Computed values

We ran r2SCAN+rVV10 on N2O adsorbate on a clean amorphous InGaZnO4 substrate (molecular adsorbate, areal density 0.86 nm⁻²) (remark: one small patch, and a learned potential made the glass) and found that its shortest bond from adsorbate N to surface Zn is 2.17 Å, its largest change in N-O bond length on adsorption is -0.018 Å and its largest change in N-N bond length on adsorption is 0.003 Å.